DFT results

When B19 MoIr is calculated with MACE-MPA-0 (machine-learned potential), the formation energy is -0.33 eV per atom. We ran optPBE-vdW on Ta3Ge5As in C2 and found that its formation energy is -0.13 eV per atom. When Cd2SrBr6 in P-62m, No. 189 is calculated with LAK (remark: doubtful: it includes the strain energy of another functional's geometry), the formation energy is -1.52 eV per atom. We ran HSE06+D3(BJ) on TaHfMoS6 in P3m1, No. 156 (remark: doubtful: it includes the strain energy of another functional's geometry) and found that its formation energy is -1.21 eV per atom.